First-principles data

LiBeN [P2₁/c] was studied in r2SCAN, where its formation enthalpy equals -0.9 eV/atom.

BaCdTe2 [Pnma] was studied in r2SCAN, where its formation enthalpy equals -1.3 eV/atom.